First-principles data

| crystal | space group | functional | remark | energy of formation [eV/atom] |
|---|---|---|---|---|
| Ca2Li2HfSe5 | C2/m | r²SCAN+D3(BJ) | - | -1.8 |
| CsKNa₂Te₂ | P4mm | DFT-HSE06 | - | -1.1 |
| LiSnAs | R-3m | DFT-r2SCAN | - | -0.4 |
| Pt₂PdGa | Fmmm | DFT-HSE06 | - | -0.6 |
| GeSn₃Te₃Se | Amm2 | PET-OMAD-S (machine-learned potential) | - | -0.3 |
| Si₆CSn₃Ge₂ | C2 | optB86b-vdW | doubtful: it includes the strain energy of another functional's geometry | 0.3 |
| Ba₂AgN | R3m | TPSS | doubtful: it includes the strain energy of another functional's geometry | -0.3 |
| Ba₃Pb₂SnS₆ | C2 | DFT-HSE06 | doubtful: it includes the strain energy of another functional's geometry | -1.4 |
| PtPdCuSn | I-4m2 | DFT (LDA) | - | -0.4 |
| V₃Zn | P4/mmm | BEEF-vdW | - | 0.0 |
| Rb₂LiAsF₆ | Fm-3m | DFT-r2SCAN | - | -2.7 |
| lithium indium selenide (LiInSe₂) | R-3m | TM | - | -0.9 |